HSE06 predicts that the (11-20) facet of Cd3Mg2S4Te (No. 160) (4.2 Å thin film) has a mean nearest-neighbor separation of 2.447 Å, a film thickness t from the outermost nuclear positions of 2.781 Å and a shortest interatomic distance d_min of 2.354 Å.
r²SCAN+rVV10 gives a sheet of ZrTeS4 (P2/m) (2 layers) a valence band maximum below the vacuum level of 6.17 eV.